With DD-RSH-CAM, we obtain for Sr on Ga's site in ZnInGaO4 (R3m) (remark: the carriers may be the host's own; a charge may not be stable; the host's gap may be too wide; this method missed its lab check) a transition level above valence band (+1/0) of 1.37 eV and a transition level below conduction band (+1/0) of 3.12 eV.
With HSE06 on r2SCAN geometries, we obtain for an In atom (neighbours O at 2.10, 2.13, 2.14, 2.15 and 2.25 Å; nearest metal In at 3.17 Å; 7.23 Å from the defect) at an O vacancy holding one H (charge 0; as H on metal; the missing O was bonded to 2 In and 1 Ga; nearest metals Ga at 2.0 Å, In at 2.0 Å, In at 2.1 Å, In at 3.7 Å and Ga at 3.7 Å) in amorphous indium gallium oxide with an atomic In:Ga ratio of 1:1 (remark: a learned potential made the glass; it may ionize in a larger cell; this form is never the stable one in HSE06) a net s spin on the atom (in its PAW sphere) of 0.003 electrons, a net p spin on the atom (in its PAW sphere) of 0.000 electrons and a net d spin on the atom (in its PAW sphere) of 0.000 electrons.
With r2SCAN with half a core hole, we obtain for an O atom (neighbours Ga at 1.81 Å (which has 4 O), Zn at 1.96 Å (5 O), In at 2.11 Å (6 O)) in amorphous In-Ga-Zn oxide (In:Ga:Zn = 1:3:6) (defect-free, quenched sample 6, 1 eV broadening, energy scale calibrated to ZnO's measured peak) (remark: not checked against measurements; a learned potential made the glass) a peak cross-section of the O K-edge absorption (1st of 3 peaks) of 1.05 Mb, a peak cross-section of the O K-edge absorption (2nd of 3 peaks) of 0.80 Mb and a peak cross-section of the O K-edge absorption (3rd of 3 peaks) of 0.38 Mb.
Calculations on Al substituting for Cu at the Σ5 (310)[001] symmetric tilt grain boundary in θ-CuAl2 (solute concentration per unit boundary area: 2.2 nm⁻²) with r²SCAN (remark: may include another fault beside the boundary; the solute's site lies off the boundary plane) yield a shortest Al-Cu distance of 2.36 Å, a shortest Al-Al distance of 2.59 Å, a Bader charge of the Al solute of 0.53 e and an expansion normal to the boundary, relative to the clean one of 0.12 Å.
Calculations on Ge(OH)3–OGe(OH)3 + H3O⁺(aq) (Ge–O acid hydrolysis, GeO2 cluster model) (with 1 more explicit water and 1 M etchant, adduct-forming associative path) with LC-ωPBE-D3(BJ)/SMD//B3LYP-D4 (remark: this method missed its lab check; the change with temperature is unreliable; with so few waters the barrier may be far off) yield a log10 of the Eyring rate per bond in s⁻¹ (80 °C, 1 mol/L of etchant) of 3.3 and a log10 of the Eyring rate per bond in s⁻¹ (160 °C, 1 mol/L of etchant) of 3.4.
With G0W0@ωB97X-D3(BJ)//ωB97X-D3(BJ), we obtain for gaseous Htfac (name: trifluoroacetylacetone (enol)) a binding energy of occupied level 1 (counted from the highest, with levels of like energy grouped) of 10.1 eV, a binding energy of occupied level 2 (counted from the highest, with levels of like energy grouped) of 10.7 eV, a binding energy of occupied level 3 (counted from the highest, with levels of like energy grouped) of 13.4 eV, a binding energy of occupied level 4 (counted from the highest, with levels of like energy grouped) of 13.9 eV, a binding energy of occupied level 5 (counted from the highest, with levels of like energy grouped) of 14.4 eV and a binding energy of occupied level 6 (counted from the highest, with levels of like energy grouped) of 14.8 eV.
Calculations on BeO:Zn (8.33 cat%), layered hexagonal structure with the layers fixed flat (relaxed lattice parameters and positions (zero stress), one Be44Zn4O48 SQS, no configurational averaging) with HSE06 on r2SCAN+rVV10 geometries (remark: not checked against measurements) yield a highest filled level relative to the wurtzite phase's (aligned at the anions) of -0.33 eV and a lowest empty level relative to the wurtzite phase's (aligned at the anions) of -1.06 eV.
Calculations on the band of the Si-O stretch of OH bonded to Hf and Si (one mode per cell) at the reacting site after the step O-Hf(OMe)3* + H2O → O-Hf(OH)(OMe)2* + MeOH (earlier: Hf(OMe)4 monomer binds at O-H and loses OMe as MeOH) on (101) surface of α-cristobalite SiO2 with 4.9 Q³ silanols/nm² (1.6 nm² per periodic cell) with r2SCAN+rVV10 (remark: not checked against measurements; the product may have lower forms) yield an infrared intensity (per cell, field normal to the surface) of 58 km/mol.
Calculations on the reaction Nb-O + NH3 → Nb-NH2 + H-O of one molecule with one Nb-O bond in a-Nb2O5 (one bond selected for low ETS, r = 3.39 Å, CN(attacked Nb) = 5 O, CN(leaving O) = 2 Nb, θ(Nb–O–Nb) = 113° and 134° relative to the bond) with transition-state theory on r2SCAN+rVV10 (remark: not checked against measurements; a learned potential made the glass; other bonds change too; may be several orders of magnitude too high; the search is unsure in glasses with a metal; the attacked bond doesn't fully break; counted from a lower form of the glass; no tunnelling or back reaction) yield a log10 of the rate per bond in s⁻¹ (in equilibrium with the gas at 1 bar, 25 °C) of -2.0.
With r2SCAN+rVV10, we obtain for t-Hf0.75Zr0.25O2:Al (P42/nmc) with 12.5% Al on the cation sublattice and 3.12% charge-compensating V_O on the O sublattice (relaxed lattice parameters and positions (zero stress), one Hf21Zr7Al4O62 SQS, no configurational averaging) (remark: the tetragonal cell is distorted, and is tetragonal only on average) an effective coordination number of Zr of 6.8 and a mean bond length of Zr of 2.153 Å.
With HSE06 on r2SCAN geometries, we obtain for an O atom (bonded to 1 In and 2 Ga at 1.83 to 2.20 Å) in amorphous indium gallium oxide with an atomic In:Ga ratio of 1:2 (no defects, quench #5) (remark: such values missed their lab check; a learned potential made the glass) a quadrupole coupling C_Q of ¹⁷O of 3.60 MHz.
Calculations on O_i point defect near the interface of a-HfO2 on a-In3GaZn2O8 (4.3 Å into the amorphous In3GaZn2O8 from interface 2, bonded to 2 In + 2 Zn at charge +2, bonded to 3 In + 1 Zn at charge -2, Fermi level at the VBM of amorphous In3GaZn2O8, against O2 molecules) with r²SCAN (remark: one site in one model; not checked against measurements) yield a formation energy (charge 0) of 1.00 eV.
With LDA on r2SCAN+rVV10 geometries, we obtain for La in place of Al at the 180° domain wall on (10-10) in wurtzite AlN (the zigzag inversion boundary IDB*, charge 0, one defect per 185 Å² of wall) (remark: not checked against measurements; a deeper place may be missing) a binding energy to the wall (positive if they attract) of 0.061 eV.
With r2SCAN with HSE06 band edges, we obtain for gallium-site strontium in ordered Ga0.875Al0.125As (F-43m) (ordered alloy, 24g Wyckoff site, 4-fold As coordination, average bond length 2.46 Å) (remark: this method missed its lab check) a highest stable charge of 0.00 e and a lowest stable charge of -1 e.
Calculations on silicon at the coincidence-lattice interface between Ir(111) and the N-terminated (000-1) face of wurtzite-structure AlN (0.77 nm² of interface per solute atom, surface cell ratio 4:3, relative rotation 30°, residual AlN strain 1% / 1%) with r²SCAN (remark: not checked against measurements; an idealized interface, with no sites tried inside the AlN; the fracture surfaces are metastable) yield a free-surface segregation energy from a substitutional site in bulk Ir (negative if bound) (solute on the Ir fracture surface) of -1.61 eV.
Calculations on the reaction Zr(acnac)2* + F* + Hacnac(g) → Zr(acnac)3* + HF(g) (acnac = 4-iminopent-2-en-2-olate) at a top Zr atom (originally bonded to 6 F) on β-phase ZrF4(100) (1.54 nm² slab cell) with RPBE//r2SCAN+rVV10 (remark: not checked against measurements; a state may be metastable; crowded by its periodic images) yield a reaction energy of the ligand's uptake of 2.11 eV.